Simulation summary

[r²SCAN with HSE06 band edges] MgO (space group Fm-3m), Ce on Mg's site (remark: a further charge may be stable; a lower state may be missing; not checked against measurements): lowest stable defect charge state = 0.00 e
[harmonic transition-state theory on rev-vdW-DF2] CH₃C(CH)OH(a) → CH₃C(CH)O(a) + H(a) on the Mo(110) facet (remark: this method missed its lab check on barriers): log10(k_f/s⁻¹) at 200 °C = 10.0, log10(k_f/s⁻¹) at 300 °C = 10.6, log10(k_f/s⁻¹) at 400 °C = 11.0, log₁₀(k_−1/s⁻¹), reverse step, per site with θ = 1 for each reacting adsorbate, T = 300 °C = 0.4